First-principles data

At the HSE06+D3(BJ) level, BaSeSO₆ (space group R3) shows a hole mass (harmonic mean over directions) of 2.207 m_e, a shear modulus (Hill average) of 3.56 GPa, a Young's modulus (Hill average) of 9.41 GPa, an elastic constant C11 of 25.81 GPa, an elastic constant C12 of 18.30 GPa and an elastic constant C13 of -1.39 GPa.